First-principles data

We ran r2SCAN meta-GGA on the complex of off-centre F_Co with one O interstitial in Co (space group Fm-3m) (108 atoms in the defect-free supercell) and found that its pair separation r(F–O) for the most stable structure identified is 2.43 Å.
When an Ga atom dissolved interstitially in amorphous Ru<sub>72</sub>B<sub>28</sub> (atom relaxed after insertion at the largest voids, unweighted mean over sites) is calculated with r2SCAN meta-GGA (remark: a learned potential made the glass), the q<sub>Bader</sub>(Ga) at the lowest-barrier saddle point is 0.57 e, the volume enclosed by the zero-flux surfaces around Ga at the lowest-barrier hop's saddle point is 11.0 Å³, the magnetic moment of Ga at the easiest hop's saddle is 0 Bohr magnetons and the distance between Ga and the closest neighboring atom at the saddle point of the lowest-barrier jump is 2.28 Å.
When bismuth diffusion by exchange with a vacancy in Ti<sub>3</sub>SiC<sub>2</sub> (space group P6<sub>3</sub>/mmc) (substituting for Si, as a complex with a vacant Si site) is calculated with r2SCAN meta-GGA (remark: not checked against measurements; activation energies built on it missed their lab check), the migration energy in the (001) plane is 0.74 eV and the maximum saddle-point energy of the dopant-moving jumps, with the lowest dopant–vacancy pair as zero is 0.74 eV.
When the band of the antisymmetric C-H stretch of CH3 bonded to Ir (2 modes per cell) at the reacting site after the step SiMe3* → SiMe2* + Me* (earlier: SiMe3(NMe2) dissociates at its bond to NMe2) on uncovered (111) face of iridium (slab model with a cell area of 1.0 nm²) is calculated with rev-vdW-DF2 (remark: such values missed their lab check in r2SCAN+rVV10; the product may have lower forms), the intensity-weighted mean harmonic frequency is 3010 1/cm.
We ran LAK on r²SCAN geometries on an In atom (bonded to 5 O; to 6 O without the defect; 3.92 Å from the defect) at interstitial H (charge -1; as H on metal; nearest metals Ga at 1.6 Å, In at 2.1 Å, In at 2.6 Å, In at 3.2 Å and In at 3.5 Å) in indium gallium oxide (amorphous, 2 In per 1 Ga) (remark: such values missed their lab check, which had only other elements; a learned potential made the glass; usually not the lowest form at this charge) and found that its ¹¹⁵In quadrupolar coupling constant C_Q is 297 MHz.
When a single In adatom at a square-microfacet (A-type) step on the Os(0001) surface is calculated with DFT (PBEsol) (remark: the same calculation in r2SCAN+rVV10 missed its lab check on metal adatoms), the adsorption energy at the step foot, relative to the free atom (negative = bound) is -4.541 eV.
We ran HSE06 (partly with r²SCAN force constants) + T-matrix and Boltzmann transport on Re on Ga's site in wurtzite GaN (space group P63mc) (charge +2, 2 unpaired electrons, no free-carrier scattering, averaged over directions) (remark: the same calculation in r2SCAN missed its lab check on dopants that give free carriers; the defect's scattering is probably a little low; leaves out scattering by the defect's spin or reorientation; from a small supercell, whose images affect the defect strongly) and found that its phonon thermal conductivity at 300 K and a defect density of 1 × 10¹⁷ cm⁻³ is 238 W/m-K, its phonon thermal conductivity at 300 K and a defect density of 1 × 10¹⁸ cm⁻³ is 230 W/m-K, its lattice thermal conductivity κ<sub>l</sub> (300 K, 1e19 defects/cm³) is 185 W/m-K, its κ<sub>L</sub> at 300 K with 1 × 10²⁰ defects/cm³ is 90.9 W/m-K and its lattice part of the thermal conductivity at 300 K with 1 × 10²¹ defects per cm³ is 31.6 W/m-K.
We ran TASK on r²SCAN+rVV10 geometries on a wurtzite-phase Al<sub>0.67</sub>Sc<sub>0.33</sub>N (0001) layer between two grounded Ru (0001) contacts (10-cation-layer film, minority cations ordered in zigzag chains, hcp-Ru electrodes strained to the film lattice, monodomain model with sharp interfaces) (remark: the same calculation in r2SCAN+rVV10 missed its lab check; includes any change in the interface's bonding) and found that its n-type Schottky barrier for P away from the electrode relative to P toward it is -0.33 eV.